DFT results

We ran r2SCAN + defect scattering theory on Cu on W's site in W [Im-3m] (remark: spin-orbit coupling would change it) and found that its residual resistivity in the dilute limit is 8.39 μΩ cm per at.%.
We ran LAK with a full core hole on r2SCAN geometries on an O atom (neighbours Ga at 1.85 Å (which has 4 O), In at 2.13 Å (5 O), In at 2.14 Å (5 O)) in low-density amorphous structure of InGaZnO4 at 4.75 grams per cubic centimetre (defect-free, melt-quenched sample 1, broadened by 1 eV, energy scale aligned to the experimental peak of ZnO) (remark: not checked against measurements; a learned potential made the glass) and found that its peak cross-section of the O K-edge absorption (1st of 4 peaks) is 0.89 Mb, its peak cross-section of the O K-edge absorption (2nd of 4 peaks) is 0.99 Mb, its peak cross-section of the O K-edge absorption (3rd of 4 peaks) is 0.53 Mb and its peak cross-section of the O K-edge absorption (4th of 4 peaks) is 0.59 Mb.
When the ligand transfer O* + COCl2 → O-COCl* + Cl*, which hands Cl to a top Hf atom (originally bonded to 5 O) on clean amorphous HfO2 surface (surface unit cell of 1.19 nm²) is calculated with transition-state theory on r2SCAN+rVV10 (remark: not checked against measurements; one patch of a glass that a learned potential made), the log10 of the rate constant of crossing the barrier in s⁻¹ (from the adsorbed state, 150 °C) is 7.9, the log10 of the rate constant of crossing the barrier in s⁻¹ (from the adsorbed state, 250 °C) is 8.9 and the log10 of the rate constant of crossing the barrier in s⁻¹ (from the adsorbed state, 350 °C) is 9.5.
We ran HSE06 on NaSnS2 [R-3m] (r2SCAN structure) (remark: the lattice has imaginary phonons at 295 K in one or more functionals) and found that its ballistic conductance per area (across the (0001) plane) is 0.249 ×10¹⁵ S/m², its ballistic conductance per area (across the (10-10) plane) is 0.410 ×10¹⁵ S/m², its ballistic conductance per area (across the (11-20) plane) is 0.414 ×10¹⁵ S/m² and its ballistic conductance per area (across the (10-11) plane) is 0.404 ×10¹⁵ S/m².